Computed values

compound; symmetry; system; observed; theory; remark; result
Co2CrGe Heusler alloy; -; -; -; r²SCAN; -; "density of states within about 0.4 eV of the Fermi level 0.470 states/eV per atom; spin polarisation near the Fermi level 87.19 %; largest spin moment on one atom 2.230 μB"
Au2MnMg; P4/mmm, No. 123; -; -; r²SCAN; -; lowest optical phonon at the zone centre (negative if imaginary) 65.26 cm⁻¹
Sr4CaO5; I4/m; (110) surface, 22.6 Å film; -; HSE; -; ionization energy 4.20 eV
MgY3Ni8; Cm; -; -; r²SCAN; -; density of states within about 0.4 eV of the Fermi level 0.759 states/eV per atom
pyrite-type SnN2; -; (001)-oriented surface, 7.6 Å slab; -; r²SCAN; -; ionization energy 4.19 eV
Y3PBi2; P-3m1, No. 164; neutral P vacancy (VP), 24-atom host supercell, chemical potentials taken from the elemental phases; -; GGA-PBEsol; -; formation energy 3.94 eV
Al4In3ScN8; P3m1, No. 156; -; -; MACE-MPA-0 (machine-learned potential); -; "shear modulus (Hill average) 64.64 GPa; Young's modulus (Hill average) 169.8 GPa; elastic constant C11 242.4 GPa; elastic constant C12 107.8 GPa; elastic constant C13 96.17 GPa; elastic constant C33 280.5 GPa"
SnCu3; P6_3/mmc, No. 194; (10-10)-oriented surface, 9.5 Å slab; -; HISS; doubtful; density of states within about 0.2 eV of the Fermi level 0.297 states/eV per atom
AlZrSr2O6; Fm-3m, No. 225; Mo on the Zr site (MoZr), site fraction 1/4; -; OFR2; -; density of states within about 0.4 eV of the Fermi level 0.327 states/eV per atom
U3Si; I4/mcm; (101) surface, 9.7 Å film; -; PET-OMat-S (machine-learned potential); -; surface energy 1.57 J/m²
AlB2-type MoB2; -; Nb on the Mo site (NbMo), Nb doping level: 25%; -; r²SCAN; -; density of states within about 0.4 eV of the Fermi level 0.426 states/eV per atom
Al2Ga3N2Sb3; Cm, No. 8; (010)-oriented surface, 5.7 Å slab; -; DFT-LDA; -; ionization energy 5.11 eV
SnAuSb2; I-42d, No. 122; In on the Sn site (InSn), site fraction 1/8; -; r2SCAN+SOC; -; density of states within about 0.4 eV of the Fermi level 0.444 states/eV per atom
RhTa; P4/mmm, No. 123; (101)-oriented surface, 18.2 Å slab; bulk RhTa (phase not stated): band gap = 0 eV (a metal, no gap); HSE; -; calculated band gap 0.00 eV
PuI3; Cmcm, No. 63; -; -; HSE06+D3(BJ); -; magnetic moment 1.25 μB per atom
Zn3PtBa; I4mm, No. 107; (100)-oriented surface, 4.4 Å slab; -; PET-OMAD-S (machine-learned potential); doubtful: the cells may differ in a second way, such as a distortion that only some of them made, so their differences needn't come from the stated change; surface energy 0.71 J/m²
chalcopyrite ZnSiAs2; I-42d, No. 122; Au on the Zn site (AuZn), site fraction 1/16; -; r2SCAN+SOC; doubtful: it includes the strain energy of another functional's geometry; substitution energy 1.50 eV
Zn4Cu2Mg; R-3m, No. 166; -; -; PBEsol+D3(BJ); -; density of states within about 0.2 eV of the Fermi level 0.193 states/eV per atom
D03 Fe3Si; -; Rh on the Fe site (RhFe) (next to 8 Fe), site fraction 1/24; -; r2SCAN-L; -; "density of states within about 0.4 eV of the Fermi level 0.868 states/eV per atom; spin polarisation near the Fermi level -22.97 %; net spin moment of the cell 43.5 μB; largest spin moment on one atom 2.486 μB"
CdHg3Zn2S6; P3m1; -; -; DD-PBE0; -; "calculated widest gap near the Fermi level 1.150 eV; calculated gap between filled and empty levels 1.150 eV"
Fe5Ge3; P63/mcm; In substituting for Ge, 1 in 12; -; GGA-PBEsol; -; "density of states within about 0.4 eV of the Fermi level 0.765 states/eV per atom; spin polarisation near the Fermi level -45.50 %; largest spin moment on one atom 2.669 μB"
double perovskite ScCa2SbO6; -; (010)-oriented surface, 11.3 Å slab; -; GGA-PBEsol; -; surface energy 1.40 J/m²
Nb2LuLaO8; P2, No. 3; F on the O site (FO) (site 1 of 4), site fraction 1/16; -; DSH; -; "net spin moment of the cell 1 μB; largest spin moment on one atom 0.501 μB"
In2FeTi6; P-62m, No. 189; -; -; r²SCAN; -; density of states within about 0.4 eV of the Fermi level 1.095 states/eV per atom
GaTlO2; Ima2, No. 46; -; -; GGA-PBEsol; -; "hole mass (harmonic mean over directions) 1.238 m_e; shear modulus (Hill average) 24.94 GPa; Young's modulus (Hill average) 67.04 GPa; Poisson's ratio (Hill average) 0.344; longitudinal speed of sound in a polycrystal 3.572 km/s"
CrHfS2Te2; P2/m, No. 10; -; -; HSE; -; largest spin moment on one atom 3.056 μB
YInCu2Sn2S6; C2; -; -; MACE-MPA-0 (machine-learned potential); -; volume 22.0 Å³ per atom
Mn2WSi; Fm-3m, No. 225; -; -; vdW-DF2; -; mean Fermi velocity 2.172 10⁵ m/s
InBi3S6; Cm, No. 8; Si on the Bi site (SiBi) (site 3 of 3), site fraction 1/9; -; HSE; -; "calculated gap between filled and empty levels 0.000 eV; largest spin moment on one atom 0.100 μB"
In3Ga5Sb8; P-4m2; neutral In vacancy (site 2 of 2), 32-atom cell, from the pure elements; -; r²SCAN; doubtful; formation energy 2.02 eV
La2S3; C2/m, No. 12; (010)-oriented surface, 12.6 Å slab; -; HSE; -; electron affinity 2.41 eV
Zn2SrRb2S4; C2/m, No. 12; -; -; DFT-LDA; -; electron effective mass 0.25 electron masses